Simulation summary

| Formula | Space group | System | Functional | Remark | Result |
|---|---|---|---|---|---|
| wurtzite ZnO alloyed with Ca at 16.7% of the cation sites | - | no applied stress, one SQS realization with cell contents Zn40Ca8O48 | r2SCAN+rVV10 | this method missed its lab check | ε_∞ perpendicular to c 4.06; high-frequency dielectric constant parallel to the c axis 4.10 |
| MoO2Cl2/r-SnO2(110) (clean) | - | coverage 0.78 per nm², reacted: split into MoO2Cl (on O and Sn) and Cl (on Sn), 1 Mo-Cl bond opened | r2SCAN+rVV10 | not checked against measurements; depends on the slab's thickness; other products may be lower | E_ads for reactive adsorption from the gas phase (negative if exothermic) -3.40 eV |
| reaction RuO(Cp)* → RuO* + (Cp)* on Ru(0001) | - | - | RPBE//rev-vdW-DF2 | only an estimate, as no saddle converged | activation energy from the adsorbed reactant 1.37 eV |
| gas-phase ion-pair formation e⁻ + ScMe2(OH) → ScMe(OH)⁺ + CH3⁻ + e⁻ | - | - | CCSD(T)//ωB97X-D3(BJ) | not checked against measurements | 0 K thermochemical limit for the reaction 9.05 eV |
| the reaction N2H4* → NH2NH* + H* on Mo(110) precovered with 10.7 O per nm² | - | 1.12 nm² cell | harmonic transition-state theory on r2SCAN+rVV10//rev-vdW-DF2 | the same calculation in rev-vdW-DF2 missed its lab check on clean surfaces' barriers; the layer rearranges into a lower form than its reference; the layer has a lower arrangement that the search missed; the barrier may be too high, as the path starts above the reactants' lowest state | 300 °C reverse rate constant per site at unit coverages, log10(k/s⁻¹) -3.5 |
| amorphous In-Ga-Zn oxide (In:Ga:Zn = 3:1:1) | - | In atom (bonded to 4 O; to 5 O without the defect; 2.58 Å from the defect) at an O vacancy holding one H (charge +1; as H on metal; the missing O was bonded to 3 In and 1 Ga; nearest metals Ga at 1.7 Å, In at 2.3 Å, In at 2.6 Å, In at 2.7 Å and In at 3.3 Å) | DFT (r2SCAN) | such values missed their lab check, which had only other elements; a learned potential made the glass | quadrupole coupling constant C_Q of ¹¹⁵In 254 MHz; asymmetry η_Q of the quadrupole coupling tensor 0.20 |
| hydrogen-terminated 4H-SiC(0001) with one Si-H bond per top-layer Si atom | - | etch step (*C)3SiH + CH3(g) → (*C)3Si• + CH4(g) (CH3• taking H), 0.98 nm² slab model | r2SCAN+rVV10 | on the hexagonally stacked one of this polytype's two terraces | vacuum-aligned highest occupied level of the product slab, free of gaseous products -5.37 eV; slab LUMO energy vs. vacuum after reaction, with any gas-phase product removed -3.63 eV; outward surface dipole change per cell from before to after the step, with any gas-phase product removed 0.00 e Å |
| SrTiO3 crystallized in a perovskite lattice | - | (111) epilayer with 0% biaxial strain, sp. gr. R3c | r2SCAN+rVV10 | not checked against measurements; its symmetry isn't settled | O character of the VBM 0.98; proportion of the conduction band edge derived from titanium states 0.93 |
| SiBr3CH3 adsorbate on the Si termination of TiSi(210) (axis convention b < c < a) | - | - | RPBE//rev-vdW-DF2 | the same calculation in rev-vdW-DF2 missed its lab check | adsorption energy ΔE_ads (exothermic negative) 0.27 eV; E_form using CH4, SiH4, HBr and H2 gases as references -1.60 eV |
| F-doped silicon oxide (SiOF) with 7 at.% F (amorphous Si36F8O68 model) | - | one Ar atom, most stable site in a single supercell, center 3 Å from the nearest unperturbed host atom, shortest guest–host distance d(Ar–F) = 3.08 Å, static | r2SCAN+rVV10 | the glass is a bond-switching model | q_Bader(Ar) 0.00 e; maximum displacement d_max of any glass atom 0.08 Å; glass strain energy 0.01 eV |
| Al3Ti | I4/mmm, No. 139 | free-standing (001) nanofilm (thickness 1.93 nm), D022 structure, 9 atomic layers, both faces Al-terminated | DFT (r2SCAN) | not checked against measurements | formation energy per atom relative to the bulk compound at 0 K (chemical potential of excess atoms taken from aluminum metal) 0.135 eV per atom; nominal-area surface energy γ (0 K, excess atoms at the chemical potential of bulk Al metal) 1.34 J/m2 |
| NaBa2O | Cmme, No. 67 | r2SCAN cell and atomic positions, with b > c > a | DFT (r2SCAN) | without dispersion, so weakly bound layers or chains may lie too far apart | ballistic conductance per unit area across the (001) plane 0.143 ×10¹⁵ S/m²; ballistic conductance per unit area across the (100) plane 0.176 ×10¹⁵ S/m²; ballistic conductance per unit area across the (010) plane 0.197 ×10¹⁵ S/m²; ballistic conductance per unit area across the (110) plane 0.191 ×10¹⁵ S/m²; ballistic conductance per unit area across the (101) plane 0.178 ×10¹⁵ S/m²; ballistic conductance per unit area across the (011) plane 0.177 ×10¹⁵ S/m² |